First-principles data

## La2Rh2In (space group P4/mbm), Ce substituting for La, 1 in 12
DFT-PBEsol results
substitutional energy: -0.14 eV

## Cd2ZnSe3 (space group P3m1, no. 156), silver dopant on a cadmium site (Ag_Cd) (site 2 of 2), sublattice concentration 1/8
DFT-PBEsol results
substitutional energy: 1.57 eV

## SrPtZn (space group Pnma, no. 62), gallium dopant on a platinum site (Ga_Pt), sublattice concentration 1/8
DFT-r2SCAN results
substitutional energy: 1.59 eV

## TiFe2Ir (space group F-43m, no. 216), gold dopant on an iridium site (Au_Ir), sublattice concentration 1/8
SevenNet-l3i5 (machine-learned potential) results
substitutional energy: 1.04 eV